Simulation summary

rocksalt CsI, (110) slab, 16.7 Å film by HSE06@PBE -> electron affinity 1.5 eV [expt.: CsI (Pm-3m): electron affinity 0.1 eV]
ScSbSeTe2 in R3m, sheet, 2 layers by DFT (LDA) (remark: doubtful) -> electron affinity 3.5 eV
orthorhombic perovskite SrZrO3 in Pnma, #62, (001) slab, 8.6 Å film by DFT (PBE) -> electron affinity 1.9 eV
trigonal Li2FCl in P3m1, #156, (11-20) slab, 7.1 Å film by DFT (r2SCAN) -> electron affinity 1.2 eV